Simulation summary

Compound; Space group; Method; Remark; K0 [GPa]; experiment
Cd5HgS3TeSe2; Pm; Stillinger-Weber (force field); -; 56; -
trigonal ordered GaTe0.25Se0.25S0.5; No. 156; PBE+D3(BJ); -; 32; -
monoclinic HfZrTi4N6; No. 6; MACE-MPA-0 (machine-learned potential); -; 252; -
rhombohedral MgScGaO4; No. 160; PBE; -; 156; -
B2 LiMg; No. 221; r2SCAN; -; 27; -
orthorhombic PtPdNi2; No. 47; EAM (force field); -; 197; -
tetragonal FeCo2Ni; No. 123; PBEsol; -; 224; -
triclinic SbAs3P4; No. 1; PET-MAD-S 1.6+D3(BJ) (machine-learned potential); doubtful: it relaxed to a cell whose proportions differ from the given one's by over 8%; 27; -
Fe3InC; Pm-3m; PBEsol; -; 230; -
orthorhombic ordered Sn0.5Si0.375Ge0.125O2; No. 71; MACE-MPA-0 (machine-learned potential); -; 216; -
monoclinic Tl3AsSeS2; No. 8; PBEsol; -; 25; -
orthorhombic Ga2AlNP2; No. 44; PBEsol; -; 107; -
monoclinic ordered CdSe0.5S0.25Te0.25; No. 6; Stillinger-Weber (force field); -; 52; -
orthorhombic LaZn2Pt3; No. 65; SevenNet-l3i5 (machine-learned potential); -; 140; -
tetragonal ThCo2Si2; No. 139; MACE-MPA-0 (machine-learned potential); -; 150; -
monoclinic ZrWN2O2; No. 7; PBE; -; 169; -
GaAlPSb; R3m; PET-OMAD-S (machine-learned potential); -; 63; -
orthorhombic Ni2CuAl3; No. 65; MACE-MPA-0 (machine-learned potential); -; 158; -
rocksalt sodium bromide; No. 225; revPBE; -; 16; bulk modulus = 20.5 GPa
hexagonal TiSiC2; No. 186; PBE; -; 179; -
silicon-I; -; r2SCAN; -; 98; bulk modulus = 99 GPa (experimental reference value)
hexagonal VMnAlC; No. 187; PET-OMat-S (machine-learned potential); -; 156; -
orthorhombic ordered Sn0.5Si0.5O2; No. 65; rigid-ion Morse (force field); -; 259; -
triclinic YIn2Ga9N12; No. 1; PET-OMat-S (machine-learned potential); -; 146; -
TiTa2MoSi8; Pmm2; PET-MAD-S 1.6 (machine-learned potential); -; 151; -
tetragonal Li8PNH2; No. 82; PET-MAD-S 1.6 (machine-learned potential); -; 34; -
orthorhombic HgZn2S2Se; No. 44; PET-OMAD-S (machine-learned potential); -; 65; -
monoclinic ordered Ta0.5Nb0.5N; No. 7; SevenNet-0 (machine-learned potential); -; 324; -
HfSc3N4; Pm-3m; PBE; -; 219; -
rhombohedral ordered Mg0.5Zn0.5Sn0.5Ge0.5O3; No. 146; PBEsol; -; 156; -
cubic NiCuSi; No. 216; revPBE; -; 129; -
monoclinic ScInGaN3; No. 8; MACE-MPA-0 (machine-learned potential); -; 123; -